Simulation summary

Crystal, Symmetry, Method, Density of electronic states g(E) within roughly 0.2 eV on either side of the Fermi level [states/eV per atom]
CaMg4La5, P4/mmm, r2SCAN+SOC, 1.050